Simulation summary

Q: What does r2SCAN+rVV10 give for the reaction In-O + NH3 → In-NH2 + H-O of one molecule with one In-O bond in a-In2O3 (at a 2.24 Å In–O bond taken as representative, attacked In coordinated to 6 O, leaving O to 4 In at angles of 99°, 100° and 103° to the bond, before the molecule approaches) (remark: a learned potential made the glass)?
A: The Bader charge of the attacked In is 1.92 e and the Bader charge of the leaving O is -1.27 e.